DFT results

Task: estimate the DFT (PBEsol) result for Sn₂ZnIn₂Mg (Ibam, orthorhombic).
Answer: formation energy per atom 0.0 eV atom⁻¹

Task: estimate the HSE06 hybrid DFT result for AgCu2 (I4/mmm) (remark: doubtful: it includes the strain energy of another functional's geometry).
Answer: formation energy per atom 0.1 eV atom⁻¹

Q: What does N12 give for AuScBaS₃ (P2₁/m, monoclinic) (remark: doubtful: it includes the strain energy of another functional's geometry)?
A: The formation energy per atom is -1.4 eV atom⁻¹.

Q: What does r2SCAN meta-GGA give for CuScSe₂ (P3m1, trigonal)?
A: The formation energy per atom is -1.3 eV atom⁻¹.